GeO2 (germania) (Fm-3m)
functional: r²SCAN
remark: doubtful: it includes the strain energy of another functional's geometry
total energy with respect to the rutile-type structure: 774.2 meV per atom

SiO2 (silica) (I4_1/amd)
functional: revPBE
total energy with respect to the rutile-type structure: 52.33 meV per atom